Calculated properties

Compound	Space group	Method	Lattice parameter along the a axis [angstrom]	Cell parameter along the c axis [angstrom]	D_calc [g cm⁻³]	Average nearest-neighbor distance [angstrom]
CrFeCo₄Al₂	R-3m	DFT (r2SCAN)	4.003	19.59	7.287	2.439